Calculated properties

## LaSb2 (P21/c), (010) surface, 10.9 Å film
PBEsol results
E_surf: 0.73 J/m²